BaFePtO6 (P-31c), spin-paired calculation / WC (remark: doubtful: it includes the strain energy of another functional's geometry) / total energy with respect to the ferromagnetically initialised solution 422.3 meV per Fe atom
LaFeSe3 (Pnma), spin-paired calculation / BEEF-vdW (remark: doubtful: it includes the strain energy of another functional's geometry) / total energy with respect to the ferromagnetically initialised solution 570.3 meV per Fe atom
Fe2Ga2O5 (P-3m1), no spin / LDA (remark: doubtful: it includes the strain energy of another functional's geometry) / total energy with respect to the ferromagnetically initialised solution 603.8 meV per Fe atom
Fe2Pd3Au (P4/mmm), ferromagnetic (110) planes stacked antiferromagnetically / r²SCAN (remark: doubtful: it includes the strain energy of another functional's geometry) / total energy with respect to the ferromagnetically initialised solution 193.1 meV per Fe atom
triiron aluminide (I4/mmm), spin-paired calculation / LDA (VWN) (remark: doubtful: it includes the strain energy of another functional's geometry) / total energy with respect to the ferromagnetically initialised solution 144.8 meV per Fe atom
LaFe4Al8 (I4/mmm), no spin / LAK (remark: doubtful: it includes the strain energy of another functional's geometry) / total energy with respect to the ferromagnetically initialised solution 816.7 meV per Fe atom
PtPd3Fe4 (I4/mmm), ferromagnetic (001) planes stacked antiferromagnetically / rMS-RPBEl (remark: doubtful: it includes the strain energy of another functional's geometry) / total energy with respect to the ferromagnetically initialised solution 47.29 meV per Fe atom
Sc2FeZn4Ge2 (I4/mmm), ferromagnetic (110) planes stacked antiferromagnetically / r²SCAN (remark: doubtful) / total energy with respect to the ferromagnetically initialised solution 147.1 meV per Fe atom
FeAu (R-3m), spin-paired calculation / RPA@PBEsol (remark: doubtful: it includes the strain energy of another functional's geometry) / total energy with respect to the ferromagnetically initialised solution 836.1 meV per Fe atom
FeCSi (C2/m), no spin / TM (remark: doubtful: it includes the strain energy of another functional's geometry) / total energy with respect to the ferromagnetically initialised solution 44.57 meV per Fe atom
Fe6InSi (R-3m), no spin / RPA@PBEsol (remark: doubtful: it includes the strain energy of another functional's geometry) / total energy with respect to the ferromagnetically initialised solution 302.7 meV per Fe atom
Ta2WFe (P4/mmm), ferromagnetic (001) planes stacked antiferromagnetically / BLYP+SOC (remark: doubtful: it includes the strain energy of another functional's geometry) / total energy with respect to the ferromagnetically initialised solution 6.17 meV per Fe atom
Zr2Fe2GeSb (I-42d), ferromagnetic (001) planes stacked antiferromagnetically / LAK (remark: doubtful: it includes the strain energy of another functional's geometry) / total energy with respect to the ferromagnetically initialised solution 26.93 meV per Fe atom
FePt5 (Cmmm), ferromagnetic (010) planes stacked antiferromagnetically / N12 (remark: doubtful: it includes the strain energy of another functional's geometry) / total energy with respect to the ferromagnetically initialised solution 24.37 meV per Fe atom
BaFeSbO6 (P312), spin-paired calculation / OFR2 (remark: doubtful: it includes the strain energy of another functional's geometry) / total energy with respect to the ferromagnetically initialised solution 1162 meV per Fe atom
Y3Fe2B2N3 (I4/mmm), ferromagnetic (101) planes stacked antiferromagnetically / optB86b-vdW (remark: doubtful: it includes the strain energy of another functional's geometry) / total energy with respect to the ferromagnetically initialised solution 117.7 meV per Fe atom
Fe5Ga (C2/m), no spin / MS0 (remark: doubtful: it includes the strain energy of another functional's geometry) / total energy with respect to the ferromagnetically initialised solution 614.0 meV per Fe atom
CsFeI3 (P63/mmc), ferromagnetic (0001) planes stacked antiferromagnetically / HISS (remark: doubtful: it includes the strain energy of another functional's geometry) / total energy with respect to the ferromagnetically initialised solution -13.24 meV per Fe atom
trigonal iron thiogallate, spin-paired calculation / SOGGA11 (remark: doubtful: it includes the strain energy of another functional's geometry) / total energy with respect to the ferromagnetically initialised solution -363.0 meV per Fe atom
Sr2FeAsO6 (I4/m), spin-paired calculation / LDA / total energy with respect to the ferromagnetically initialised solution 778.0 meV per Fe atom
Ag2AlFeCl6I2 (P1), spin-paired calculation / GGA-PBEsol / total energy with respect to the ferromagnetically initialised solution 1706 meV per Fe atom
CaFeSi2O6 (C2/c), spin-paired calculation / r²SCAN (remark: doubtful: the reference from which the result counts may be unsound) / total energy with respect to the ferromagnetically initialised solution 1162 meV per Fe atom
Fe4N3 (I4/mmm), no spin / GGA-PBEsol (remark: doubtful) / total energy with respect to the ferromagnetically initialised solution 119.0 meV per Fe atom
Fe6InGaB (P-6), spin-paired calculation / HISS (remark: doubtful: it includes the strain energy of another functional's geometry) / total energy with respect to the ferromagnetically initialised solution 2134 meV per Fe atom